First-principles data

trigonal ordered HgZnSbBr0.5Cl0.5 (space group P3m1, no. 156) | PET-OMAD-S (machine-learned potential) | formation energy: -0.2 eV/atom
trigonal Ba2NbS6Ti (space group P-3m1, no. 164) | DFT-PBEsol | formation energy: -1.9 eV/atom
monoclinic ordered WNbSe0.5Te3.5 (space group Pm, no. 6) | optB88-vdW | formation energy: -0.3 eV/atom
orthorhombic Ge4Mn4Tm3 (space group Immm, no. 71) | DFT-PBE | formation energy: -0.5 eV/atom
orthorhombic ordered Sc0.875Al0.125N (space group Fmm2, no. 42) | DFT (LDA) (remark: doubtful: it includes the strain energy of another functional's geometry) | formation energy: -2.1 eV/atom
orthorhombic Ga2InLa2N7Sc2 (space group Imm2, no. 44) | LAK (remark: doubtful: it includes the strain energy of another functional's geometry) | formation energy: -0.9 eV/atom
trigonal ordered InTe0.5Se0.25S0.25 (space group P3m1, no. 156), P3m1-ordered, unlike-pair fraction 12% | PBE+D4 (remark: doubtful: it includes the strain energy of another functional's geometry) | formation energy: -0.4 eV/atom
Cs2PdI6 (space group I4/mmm) | DFT (r2SCAN) | formation energy: -1.1 eV/atom
monoclinic GeO6Ti2 (space group C2, no. 5) | DFT-PBE (remark: doubtful) | formation energy: -2.5 eV/atom
YScAl2O6 (space group P21/c) | revTPSS (remark: doubtful: it includes the strain energy of another functional's geometry) | formation energy: -3.1 eV/atom
monoclinic Cu3Ni2 (space group C2/m, no. 12) | DFT (LDA) (remark: doubtful: it includes the strain energy of another functional's geometry) | formation energy: 0.0 eV/atom
orthorhombic N2OSbTa (space group Fmmm, no. 69) | DFT-PBEsol | formation energy: -0.9 eV/atom